[vdW-DF-cx] Ga3BP4 (R3m): cell volume per atom = 19 Å³ per atom